Computed values

With DFT-r2SCAN, we obtain for tetragonal BiGa2S4 (space group P4/nnc) a magnitude of the S quadrupole coupling constant of 10.5 MHz and a highest NQR transition frequency for S of 5.43 MHz.

Calculations on tetragonal BaPt2ZnGa (space group I-4m2) with DFT-r2SCAN yield a magnitude of the Zn quadrupole coupling constant of 6.18 MHz, a highest NQR transition frequency for Zn of 1.85 MHz, an EFG V_zz (Ga) of -1.42 ×10²¹ V/m², a η of the EFG at Ga of 0.00, a magnitude of the Ga quadrupole coupling constant of 5.87 MHz and a highest NQR transition frequency for Ga of 2.93 MHz.

Calculations on YPdTeO6 (space group P-31c) with DFT-r2SCAN yield a magnitude of the O quadrupole coupling constant of 7.91 MHz and a highest NQR transition frequency for O of 2.27 MHz.

Calculations on SnSbO2Br (space group Cmcm) with DFT-r2SCAN yield a magnitude of the Br quadrupole coupling constant of 46.4 MHz and a highest NQR transition frequency for Br of 23.3 MHz.

With DFT-r2SCAN, we obtain for Ta14NbRu (space group Cmmm) a magnitude of the Ru quadrupole coupling constant of 19.0 MHz and a highest NQR transition frequency for Ru of 5.35 MHz.

Calculations on rhombohedral BaAl2O(BO3)2 (space group R32) with DFT-r2SCAN yield a magnitude of the Al quadrupole coupling constant of 10.1 MHz, a highest NQR transition frequency for Al of 3.04 MHz, an EFG V_zz (B) of 2.71 ×10²¹ V/m², a η of the EFG at B of 0.00, a magnitude of the B quadrupole coupling constant of 2.66 MHz and a highest NQR transition frequency for B of 1.33 MHz.

Calculations on trigonal KMgCoCl6 (space group P312) with r²SCAN+U+rVV10 yield a magnitude of the Mg quadrupole coupling constant of 1.88 MHz, a highest NQR transition frequency for Mg of 0.563 MHz, an EFG V_zz (Co) of 0.54 ×10²¹ V/m², a η of the EFG at Co of 0.04, a magnitude of the Co quadrupole coupling constant of 5.53 MHz and a highest NQR transition frequency for Co of 1.18 MHz.

With DFT-r2SCAN, we obtain for tetragonal MgPdAu2 (space group I-4m2) a magnitude of the Pd quadrupole coupling constant of 70.0 MHz and a highest NQR transition frequency for Pd of 21.0 MHz.

With DFT-r2SCAN, we obtain for monoclinic SrCuIn (space group C2/m) a magnitude of the Cu quadrupole coupling constant of 32.2 MHz, a highest NQR transition frequency for Cu of 16.9 MHz, an EFG V_zz (In) of 9.72 ×10²¹ V/m², a η of the EFG at In of 0.81, a magnitude of the In quadrupole coupling constant of 182 MHz and a highest NQR transition frequency for In of 28.6 MHz.

Calculations on cubic CoSb3 (space group Im-3) with DFT-r2SCAN yield a magnitude of the Sb quadrupole coupling constant of 226 MHz and a highest NQR transition frequency for Sb of 63.4 MHz.

With DFT-r2SCAN, we obtain for monoclinic Ca8Mg2Pd (space group C2/m) a magnitude of the Pd quadrupole coupling constant of 149 MHz and a highest NQR transition frequency for Pd of 44.4 MHz.

With r²SCAN+rVV10, we obtain for rhombohedral CrZr3S8 (space group R-3m) a magnitude of the Zr quadrupole coupling constant of 6.62 MHz and a highest NQR transition frequency for Zr of 1.98 MHz.